Computed values

Task: estimate the DFT (r2SCAN) result for Fe₅Zn₄ (I4/mmm).
Answer: Im ε_inter at ħω = 3 eV 11 and Im ε_inter at ħω = 5 eV 7.5

Task: estimate the r2SCAN+SOC result for BaScSe₂F (P4/mmm).
Answer: spin-splitting energy ΔE (VB) 0.00 meV, linear spin-splitting coefficient for holes 0.00 eV Å, spin-orbit-induced spin splitting in the conduction band 0.00 meV and conduction-band spin-splitting constant α 0.00 eV Å

Task: estimate the r2SCAN+rVV10 result for C₉H₈N₂O (P2₁).
Answer: computed minimum vertical gap between the valence and conduction bands 2.77 eV

Q: What does DFT (r2SCAN) give for MnPd₆In (I4mm)?
A: The slope of ln(magnetic moment) vs. ln(volume) is 0.22 and the modulus of hydrostatic compression is 161 GPa.

Q: What does DFT (r2SCAN) give for Ta₄Nb₃Ru (P4/mmm)?
A: The stiffness coefficient c11 is 308 GPa, the stiffness coefficient c12 is 171 GPa, the stiffness coefficient c13 is 157 GPa, the stiffness coefficient c33 is 297 GPa, the stiffness coefficient c44 is 62.0 GPa and the stiffness coefficient c66 is 63.8 GPa.

Task: estimate the DFT (r2SCAN) result for Ni2PdSi4 (R-3m).
Answer: incompressibility 170 GPa

Task: estimate the DFT (r2SCAN) result for V2WCr (Fm-3m).
Answer: minimum V–Cr interatomic distance 2.61 Å and minimum V–W interatomic distance 2.61 Å

Task: estimate the DFT (r2SCAN) result for CaMgZn₄ (F4̄3m).
Answer: D(E_F) 0.34 per eV per atom